- InGa$_4$Te$_7$ (Pmn2$_1$), neutral Te vacancy defect (site 3 of 4), 24-atom supercell: DFT (PBEsol) calculated largest energy gap near the Fermi level 0.449 eV, calculated highest occupied to lowest unoccupied eigenvalue gap 0.000 eV